Bi_3 cluster on the clean RuO2(110) surface, unreacted on the surface by r2SCAN+rVV10 (remark: this method missed its lab check; the slab's magnetism may be an artefact) → energy of the heaped or upright form less the flat-lying form 1.09 eV
a 4-atom Al cluster on bare Si(100), with buckled dimers (p(2×2)), unreacted with the surface by r2SCAN+rVV10 (remark: this method missed its lab check) → energy of the heaped or upright form less the flat-lying form 1.92 eV
Al_6 cluster supported on bare rutile TiO2(110), unreacted on the surface by rev-vdW-DF2 (remark: the same calculation in r2SCAN+rVV10 missed its lab check; a much lower form counts as reacted only by a slightly stretched bond; rests on an intact structure that is metastable against reacting with the surface; depends on the slab's thickness; the flat form isn't level) → energy of the heaped or upright form less the flat-lying form -1.52 eV
Co_6 cluster on the clean IrO2(110) surface, unreacted on the surface by r2SCAN+rVV10 (remark: this method missed its lab check; may include a change of the surface itself; the thin slab distorts) → energy of the heaped or upright form less the flat-lying form 0.38 eV
Mn_5 on O-terminated TiN(111), O filling every site of the next N layer, unreacted on the surface by r2SCAN+rVV10 (remark: this method missed its lab check; an idealized termination) → energy of the heaped or upright form less the flat-lying form 0.17 eV
cluster of 2 Pt atoms on a MoSe2 monolayer, unreacted on the surface by r2SCAN+rVV10 (remark: this method missed its lab check; the flat form isn't level) → energy of the heaped or upright form less the flat-lying form 0.35 eV
Fe_4/ZnO(10-10) (wurtzite, bare surface), unreacted on the surface by r2SCAN+rVV10 (remark: this method missed its lab check; the flat form isn't level) → energy of the heaped or upright form less the flat-lying form 0.29 eV
cluster of 2 Re atoms on a WS2 monolayer, unreacted on the surface by r2SCAN+rVV10 (remark: this method missed its lab check; rests on an intact structure that is metastable against reacting with the surface) → energy of the heaped or upright form less the flat-lying form -0.74 eV
Pt_5 on OH-covered monoclinic HfO2(-111) (terminal OH: 2.3 nm⁻², bridging OH: 2.3 nm⁻²), unreacted on the surface by r2SCAN+rVV10 (remark: this method missed its lab check; the flat form isn't level) → energy of the heaped or upright form less the flat-lying form -0.07 eV
a 3-atom In cluster on 4H-SiC(0001), with one H on each top Si atom, unreacted with the surface by r2SCAN+rVV10 (remark: this method missed its lab check) → energy of the heaped or upright form less the flat-lying form 0.01 eV
a 6-atom Sb cluster on Rh(111), unreacted with the surface by r2SCAN+rVV10 (remark: this method missed its lab check; a larger cell may hold a lower, longer shape; the program warned about an electronic state; the slab's magnetism may be an artefact) → energy of the heaped or upright form less the flat-lying form 5.33 eV
a 6-atom Zn cluster on Cu(111), unreacted with the surface by RPBE (remark: the same calculation in r2SCAN+rVV10 missed its lab check; a larger cell may hold a lower, longer shape) → energy of the heaped or upright form less the flat-lying form 0.03 eV
Nb 4-atom cluster on the bare (001) face of tetragonal W2N (β-Mo2N-type), unreacted on the surface by DFT (PBEsol) (remark: the same calculation in r2SCAN+rVV10 missed its lab check; rests on an intact structure that is metastable against reacting with the surface; the surface is metastable, as it has a lower form) → energy of the heaped or upright form less the flat-lying form 2.69 eV
a 4-atom Pd cluster on bare TiC(100), unreacted with the surface by r2SCAN+rVV10 (remark: this method missed its lab check) → energy of the heaped or upright form less the flat-lying form 1.21 eV
a 3-atom Nb cluster on α-cristobalite SiO2(101) with 2.4 OSiMe3 and 2.4 OH per nm², unreacted with the surface by r2SCAN+rVV10 (remark: this method missed its lab check; may include a change of the surface itself; an atom lies within the surface; the two forms lie at unlike depths, so it's no preference of shape; rests on an intact structure that is metastable against reacting with the surface; the heaped form may be barely stable, or a saddle) → energy of the heaped or upright form less the flat-lying form 0.22 eV